Crystal  Space group  Case  Method  Remark  DOS within ~0.2 eV of EF [states/eV per atom]  Average band velocity magnitude at EF [10⁵ m/s]
ScTaS2  P-3m1  +3% biaxial strain in the (11-20) plane  PBE  doubtful  0.255  3.067